Within DD-PBE0 on HSE06 geometries, Sc on Hf's site next to interstitial Cu in monoclinic HfO2 (P21/c) (charge +1, spin 1/2, about C1 symmetry, nucleus: O with 1 Cu at 1.93 Å and 3 Hf at 2.15 to 2.21 Å, 1.93 Å from the atom with the most spin) is found to have an isotropic ¹⁷O hyperfine coupling a of -40.0 MHz, an axial ¹⁷O hyperfine coupling b (A∥ = a + 2b) of -16.1 MHz, a quadrupole coupling eQVzz/h of ¹⁷O of -3.19 MHz and a net spin on the atom (in its Voronoi cell) of 0.089 electrons.
Within r²SCAN ΔSCF on r²SCAN+rVV10 geometries, a surface Cu atom (bonded to 11 Cu, and to Al of the adsorbate; 1.1 Å below the adsorbate-free surface's top heavy atom) beside the adsorbed product of the step AlMe3 → AlMe2* + Me* on bare Cu(110) surface (θ = 0.93 nm⁻²) (remark: its lab check passed, but had no case like this; the product may have lower forms) is found to have a core-level Cu 2p3/2 binding energy (from the Fermi level, calibrated to one measured line) of 932.95 eV, a core-level Cu 2p3/2 binding-energy shift (relative to the substrate's own line) of 0.15 eV, an initial-state part of the Cu 2p3/2 shift (relative to the substrate's own line) of 0.25 eV and a final-state (screening) part of the Cu 2p3/2 shift (relative to the substrate's own line) of -0.10 eV.
Within rev-vdW-DF2, the band of the antisymmetric Ru-O stretch of O bonded to four Ru (the higher in wavenumber of 2 such; one mode per cell) at the reacting site after the step RuCp2 → Ru(C5H5)* + C5H5* on Ru(0001) with 0.25 ML of O in hcp hollows, (2×2) (lateral cell size 1.0 nm²) (remark: not checked against measurements; another conformer than in r2SCAN+rVV10; the product may have lower forms) is found to have an infrared intensity (per cell, field normal to the surface) of 0.3 km/mol.
Within B3LYP-D4/C-PCM, the fourth transition state in the aqueous cleavage of the Si-Si bond of SiF3-SiF3 (a cluster model of silicon) by water (3 further explicit waters, in pure water, associative path; at this point: H transfer) is found to have a Si-Si distance (bond to the leaving group) of 4.193 Å and a magnitude of the imaginary frequency of 977 cm-1.
gaseous Mo(OC6H5)(N(CH3)2)3 was studied in r²SCAN-D4//ωB97X-D3(BJ), where its energy of the triplet relative to the singlet equals 12.5 kJ/mol.
A nearest-neighbor Hf_Al–La_Al pair in sapphire (Al2O3) (charge +2, spin 1/2, about C1 symmetry, nucleus: O with 4 Al at 1.83 to 1.97 Å, 2.73 Å from the atom with the most spin) was studied in HSE06 hybrid DFT, where its net p spin on the atom (in its PAW sphere) equals 0.023 electrons.
Within G0W0@ωB97X-D3(BJ)//ωB97X-D3(BJ), gaseous SnClI2 (name: chlorodiiodotin) (remark: not checked against measurements) is found to have a binding energy of occupied level 1 (counted from the highest, with levels of like energy grouped) of 8.9 eV, a binding energy of occupied level 2 (counted from the highest, with levels of like energy grouped) of 10.0 eV, a binding energy of occupied level 3 (counted from the highest, with levels of like energy grouped) of 10.3 eV, a binding energy of occupied level 4 (counted from the highest, with levels of like energy grouped) of 10.5 eV, a binding energy of occupied level 5 (counted from the highest, with levels of like energy grouped) of 10.8 eV and a binding energy of occupied level 6 (counted from the highest, with levels of like energy grouped) of 11.1 eV.
1.4×10²¹ cm⁻³ Si-doped InAlP2 (P-4m2 host, Al-site dopant fraction 12.5%) (periodically doped ordered alloy, neutral impurities, r2SCAN cell parameters from before doping, excluding SOC) was studied in TASK on r²SCAN geometries (remark: not checked against measurements; the sampled k-points may miss some valleys), where its Fermi level above the conduction band edge (undoped host with as many electrons in jellium) equals 0.306 eV.
The reaction WF6 → WF5* + F* (dissociative adsorption) on W(110) with a half-monolayer (2×1) array of O adatoms in 3-fold hollow positions (1.13 nm² slab cell) was studied in RPBE//r²SCAN+rVV10 (remark: not checked against measurements), where its adsorption energy before reaction (negative if bound) equals 0.64 eV and its reaction energy (from the separated reactants to the product, at the best site found) equals 0.94 eV.
β-Si3N4(10-10) carrying NH2 at 4.5 per nm² and NH at 4.5 per nm², with 0.8 NH2 per nm² converted to Cl (lateral cell area of 1.32 nm²) was studied in r²SCAN+rVV10 (remark: from a provisional projection), where its mean Cl-Si ICOHP (added Cl bonded to 1 Si) equals -6.63 eV and its mean Cl-Si bond order ICOBI (added Cl bonded to 1 Si) equals 0.75.
Tc on Mg's site in MgO (Fm-3m) (charge +3, spin 1, about D4h symmetry, nucleus: O with 6 Mg at 2.08 to 2.14 Å, 3.6 Å from the atom with the most spin, mean of 8 alike) was studied in PBEsol on HSE06 geometries, where its isotropic ¹⁷O hyperfine coupling a equals -0.52 MHz, its axial ¹⁷O hyperfine coupling b (A∥ = a + 2b) equals 0.26 MHz, its quadrupole coupling eQVzz/h of ¹⁷O equals -0.21 MHz and its net spin on the atom (in its Voronoi cell) equals 0.001 electrons.
[RhCl(CO)2]2 + N2H4 thermal ALD of Rh on an Rh(100) substrate (doses: 10 Pa for 2 s then 100 Pa for 10 s, with 5 s purges) was studied in a mean-field microkinetic model on rev-vdW-DF2 (worse than guessing on published processes) (remark: this model missed its lab check; depends on steps whose barriers are unknown; the model has no sink for the precursor's carbon, so any that stays limits growth; unlimited, CVD-like growth from an endless supply of gas), where its net Rh growth per cycle (300 °C) equals 82 atoms/nm² and its net Rh growth per cycle (400 °C) equals 2600 atoms/nm².
Within r2SCAN meta-GGA, an O atom (bonded to 2 In and 1 Ga; 3.20 Å from the defect) at an O vacancy holding one H (charge +1; as H on metal; the missing O was bonded to 4 In; nearest metals In at 2.2 Å, In at 2.2 Å, In at 2.4 Å, In at 2.6 Å and In at 3.6 Å) in indium gallium oxide (amorphous, 2 In per 1 Ga) (remark: not checked against measurements; a learned potential made the glass; without the cell's charged background, about 0.2 eV higher per unit of positive charge; with the core hole its sign may differ) is found to have an initial-state O 1s binding-energy shift (relative to its element's mean in the defect-free film) of -0.41 eV and an initial-state O 1s binding-energy shift (relative to the same atom without the defect) of 0.14 eV.
Within RPBE//r²SCAN+rVV10, the etch step (*Ge)Ge(OH)3 + H2O(g) + NH3(g) → *GeH + Ge(OH)4(g) + NH3(g) (H2O breaking the last Ge-Ge back bond, with NH3 as the proton's relay; once the site has reacted with 2 H2O) on H-terminated Ge(111) (one H per surface Ge atom) (periodic slab with a lateral area of 1.25 nm²) (remark: r2SCAN+rVV10 missed its lab check on barriers) is found to have an activation barrier (from the adsorbed state) of 1.14 eV, a transition-state energy (relative to the separated reactants) of 0.70 eV and an overall barrier (largest rise from any state to a later one, desorption included) of 1.14 eV.
Ca on Ta's site in TaN (P-62m) (the lowest of the inequivalent sites, rich limits set by the pure elements or spontaneous vacancies, ignoring other compounds) was studied in r2SCAN meta-GGA (remark: not checked against measurements; may not be converged with the cell's size), where its solution energy (Ta-rich, Ca from bulk Ca) equals 0.52 eV and its solution energy (N-rich, Ca from bulk Ca) equals -2.18 eV.
An O atom (bonded to 1 In and 2 Ga; 3.00 Å from the defect) at an O vacancy holding one H (charge +1; as H on metal; the missing O was bonded to 1 In, 1 Ga and 1 Zn; nearest metals Ga at 1.8 Å, In at 2.1 Å, Zn at 2.3 Å, Ga at 3.1 Å and In at 3.7 Å) in amorphous In-Ga-Zn-O (In:Ga:Zn = 3:2:1) was studied in r2SCAN meta-GGA (remark: such values missed their lab check; a learned potential made the glass), where its quadrupole coupling C_Q of ¹⁷O equals 5.50 MHz and its field-gradient asymmetry η equals 0.44.